Simulation summary

[SCAN] CuGeZr [I4/mmm] (remark: doubtful: it includes the strain energy of another functional's geometry): enthalpy of formation = -0.69 eV per atom
[r2SCAN-L] Cs2O6PdTe [P-3m1] (remark: doubtful): m_h* (harmonic average over directions) = 5.697 m0